Calculated properties

1. Zn$_{5}$Hg$_{3}$S$_{5}$Se$_{3}$ in P3m1: Stillinger-Weber (force field) lowest q = 0 optical phonon frequency ν$_{opt}$ (minus sign if imaginary) 23.23 cm-1
2. Zn$_{4}$CdO$_{5}$ in C2/m: MACE-MPA-0 (machine-learned potential) lowest q = 0 optical phonon frequency ν$_{opt}$ (minus sign if imaginary) 81.16 cm-1
3. wurtzite GaN in P63mc, +2.25% shear strain between [1-100] and [11-20]: PBEsol+D4 lowest q = 0 optical phonon frequency ν$_{opt}$ (minus sign if imaginary) 134.7 cm-1
4. Hf$_{4}$CN$_{3}$ in I4/mmm: GGA-PBEsol lowest q = 0 optical phonon frequency ν$_{opt}$ (minus sign if imaginary) 115.9 cm-1, phonon-limited in-plane resistivity ρ$_{ab}$ at 300 K 10.48 μΩ cm, c-axis ρ$_{e}$-ph at 300 K 18.70 μΩ cm, total EPC strength λ 0.537, 300 K electron mean free path 8.061 nm